Calculated properties

orthorhombic B₂BaIr₂ (space group Fddd) was studied in r²SCAN, where its absorption cross section per unit volume of a small sphere in water from 400 to 700 nm equals 11 μm²/μm³ and its absorption cross section per unit volume of a small sphere in water from 700 to 1350 nm equals 6.2 μm²/μm³.
Within r²SCAN, tetragonal Mn₃Zn (space group P4/mmm) is found to have an absorption cross section per unit volume of a small sphere in water from 400 to 700 nm of 19 μm²/μm³ and an absorption cross section per unit volume of a small sphere in water from 700 to 1350 nm of 7.9 μm²/μm³.
monoclinic Au₃Mg₄Pd₂ (space group C2/m) was studied in r²SCAN, where its absorption cross section per unit volume of a small sphere in water from 400 to 700 nm equals 27 μm²/μm³ and its absorption cross section per unit volume of a small sphere in water from 700 to 1350 nm equals 2.4 μm²/μm³.
TiRuIr2 (space group P4/mmm) was studied in r²SCAN, where its absorption cross section per unit volume of a small sphere in water from 400 to 700 nm equals 6.6 μm²/μm³ and its absorption cross section per unit volume of a small sphere in water from 700 to 1350 nm equals 4.3 μm²/μm³.
Within r²SCAN, orthorhombic B₂CrTa (space group Amm2) is found to have an absorption cross section per unit volume of a small sphere in water from 400 to 700 nm of 13 μm²/μm³ and an absorption cross section per unit volume of a small sphere in water from 700 to 1350 nm of 5.3 μm²/μm³.
hexagonal B₆ScZr₂ (space group P6/mmm) was studied in r²SCAN, where its absorption cross section per unit volume of a small sphere in water from 400 to 700 nm equals 12 μm²/μm³ and its absorption cross section per unit volume of a small sphere in water from 700 to 1350 nm equals 8.2 μm²/μm³.
Within r²SCAN, orthorhombic CuS₄Sc₆ (space group Cmcm) is found to have an absorption cross section per unit volume of a small sphere in water from 400 to 700 nm of 31 μm²/μm³ and an absorption cross section per unit volume of a small sphere in water from 700 to 1350 nm of 7.0 μm²/μm³.
tetragonal AlGa₂Rh₃ (space group P4/mmm) was studied in r²SCAN, where its absorption cross section per unit volume of a small sphere in water from 400 to 700 nm equals 16 μm²/μm³ and its absorption cross section per unit volume of a small sphere in water from 700 to 1350 nm equals 7.5 μm²/μm³.
Within r²SCAN, tetragonal NiTi₅Zn₄ (space group P4/mmm) is found to have an absorption cross section per unit volume of a small sphere in water from 400 to 700 nm of 15 μm²/μm³ and an absorption cross section per unit volume of a small sphere in water from 700 to 1350 nm of 6.5 μm²/μm³.
hexagonal GaRuZr (space group P6̄2m) was studied in r²SCAN, where its absorption cross section per unit volume of a small sphere in water from 400 to 700 nm equals 9.8 μm²/μm³ and its absorption cross section per unit volume of a small sphere in water from 700 to 1350 nm equals 2.7 μm²/μm³.
tetragonal As₂BaCuMn (space group I4̄m2) was studied in r²SCAN, where its absorption cross section per unit volume of a small sphere in water from 400 to 700 nm equals 12 μm²/μm³ and its absorption cross section per unit volume of a small sphere in water from 700 to 1350 nm equals 11 μm²/μm³.
Within r²SCAN, orthorhombic CuInTiZn (space group Pmmm) is found to have an absorption cross section per unit volume of a small sphere in water from 400 to 700 nm of 15 μm²/μm³ and an absorption cross section per unit volume of a small sphere in water from 700 to 1350 nm of 6.2 μm²/μm³.
trigonal Ba₂Bi₆Pt (space group P3̄m1) was studied in r2SCAN+rVV10, where its absorption cross section per unit volume of a small sphere in water from 400 to 700 nm equals 18 μm²/μm³ and its absorption cross section per unit volume of a small sphere in water from 700 to 1350 nm equals 4.1 μm²/μm³.
monoclinic Ga₂La₄Si₅ (space group P2/m) was studied in r²SCAN, where its absorption cross section per unit volume of a small sphere in water from 400 to 700 nm equals 15 μm²/μm³ and its absorption cross section per unit volume of a small sphere in water from 700 to 1350 nm equals 4.8 μm²/μm³.
Within r2SCAN+rVV10, rhombohedral As₂BaSn₂ (space group R3̄m) is found to have an absorption cross section per unit volume of a small sphere in water from 400 to 700 nm of 7.0 μm²/μm³ and an absorption cross section per unit volume of a small sphere in water from 700 to 1350 nm of 2.1 μm²/μm³.
tetragonal GePd₅Si (space group P4/mmm) was studied in r²SCAN, where its absorption cross section per unit volume of a small sphere in water from 400 to 700 nm equals 15 μm²/μm³ and its absorption cross section per unit volume of a small sphere in water from 700 to 1350 nm equals 2.9 μm²/μm³.
Within r²SCAN, tetragonal BCo₂RuSc (space group P4/mmm) is found to have an absorption cross section per unit volume of a small sphere in water from 400 to 700 nm of 10 μm²/μm³ and an absorption cross section per unit volume of a small sphere in water from 700 to 1350 nm of 3.5 μm²/μm³.
Y2CuAl (space group P4/mmm) was studied in r²SCAN, where its absorption cross section per unit volume of a small sphere in water from 400 to 700 nm equals 16 μm²/μm³ and its absorption cross section per unit volume of a small sphere in water from 700 to 1350 nm equals 5.5 μm²/μm³.
monoclinic Ag₃FO (space group C2/m) was studied in r²SCAN, where its absorption cross section per unit volume of a small sphere in water from 400 to 700 nm equals 9.9 μm²/μm³ and its absorption cross section per unit volume of a small sphere in water from 700 to 1350 nm equals 2.9 μm²/μm³.
rhombohedral Ca₂Sr₂Zn₃ (space group R3̄m) was studied in r²SCAN, where its absorption cross section per unit volume of a small sphere in water from 400 to 700 nm equals 43 μm²/μm³ and its absorption cross section per unit volume of a small sphere in water from 700 to 1350 nm equals 6.0 μm²/μm³.
trigonal BaCu₂P₂Sr (space group P3̄m1) was studied in r²SCAN, where its absorption cross section per unit volume of a small sphere in water from 400 to 700 nm equals 10 μm²/μm³ and its absorption cross section per unit volume of a small sphere in water from 700 to 1350 nm equals 1.2 μm²/μm³.
Within r²SCAN, orthorhombic AuGa₃Y₂ (space group Fmmm) is found to have an absorption cross section per unit volume of a small sphere in water from 400 to 700 nm of 18 μm²/μm³ and an absorption cross section per unit volume of a small sphere in water from 700 to 1350 nm of 6.0 μm²/μm³.
Within r²SCAN, orthorhombic AlGe₂Ni₈ (space group Immm) is found to have an absorption cross section per unit volume of a small sphere in water from 400 to 700 nm of 22 μm²/μm³ and an absorption cross section per unit volume of a small sphere in water from 700 to 1350 nm of 3.9 μm²/μm³.
monoclinic N₄ScTi₅ (space group C2/m) was studied in r²SCAN, where its absorption cross section per unit volume of a small sphere in water from 400 to 700 nm equals 18 μm²/μm³ and its absorption cross section per unit volume of a small sphere in water from 700 to 1350 nm equals 5.5 μm²/μm³.
Within r²SCAN, trigonal Ga₈InMg₃ (space group P3m1) is found to have an absorption cross section per unit volume of a small sphere in water from 400 to 700 nm of 3.7 μm²/μm³ and an absorption cross section per unit volume of a small sphere in water from 700 to 1350 nm of 1.2 μm²/μm³.
Within r²SCAN, cubic BaMg₅ (space group F4̄3m) is found to have an absorption cross section per unit volume of a small sphere in water from 400 to 700 nm of 15 μm²/μm³ and an absorption cross section per unit volume of a small sphere in water from 700 to 1350 nm of 2.9 μm²/μm³.
Within r²SCAN, MnPt6Ga (space group P4/mmm) is found to have an absorption cross section per unit volume of a small sphere in water from 400 to 700 nm of 11 μm²/μm³ and an absorption cross section per unit volume of a small sphere in water from 700 to 1350 nm of 4.6 μm²/μm³.
monoclinic AlNi₃YZn (space group P2/m) was studied in r²SCAN, where its absorption cross section per unit volume of a small sphere in water from 400 to 700 nm equals 23 μm²/μm³ and its absorption cross section per unit volume of a small sphere in water from 700 to 1350 nm equals 5.4 μm²/μm³.
rhombohedral Au₄CaInSc₂ (space group R3̄m) was studied in r²SCAN, where its absorption cross section per unit volume of a small sphere in water from 400 to 700 nm equals 20 μm²/μm³ and its absorption cross section per unit volume of a small sphere in water from 700 to 1350 nm equals 5.1 μm²/μm³.
Within r²SCAN, cubic Al₃Ho (space group Pm3̄m) is found to have an absorption cross section per unit volume of a small sphere in water from 400 to 700 nm of 8.8 μm²/μm³ and an absorption cross section per unit volume of a small sphere in water from 700 to 1350 nm of 5.5 μm²/μm³.
silver subfluoride (Ag₂F) was studied in r²SCAN, where its absorption cross section per unit volume of a small sphere in water from 400 to 700 nm equals 31 μm²/μm³ and its absorption cross section per unit volume of a small sphere in water from 700 to 1350 nm equals 5.6 μm²/μm³.
tetragonal In₃Pd₁₂Zr (space group P4/mmm) was studied in r²SCAN, where its absorption cross section per unit volume of a small sphere in water from 400 to 700 nm equals 14 μm²/μm³ and its absorption cross section per unit volume of a small sphere in water from 700 to 1350 nm equals 4.3 μm²/μm³.